With transition-state theory on r2SCAN+rVV10 (no better than guessing on published processes), we obtain for the initial uptake of RuO4 after the inhibitor iodoethane (100 Pa; a full layer wherever it stays) on bare Ru(0001) versus methylated amorphous SiO2 (a model of SiOCH), with 2.8 Si-CH3 and 1.4 OH per nm² (precursor at 10 Pa) (remark: this method missed its lab check on sticking probabilities; first steps on ideal surfaces, not a film's selectivity; one patch of a glass that a learned potential made; the slab may have a lower form; this approach missed its lab check on selectivity; uptake on Ru(0001) may be too high; uptake on SiOCH may be too low) a log10 of the uptake rate ratio of Ru(0001) to SiOCH at 150 °C of 13.2, a log10 of the uptake rate ratio of Ru(0001) to SiOCH at 250 °C of 11.5 and a log10 of the uptake rate ratio of Ru(0001) to SiOCH at 350 °C of 10.2.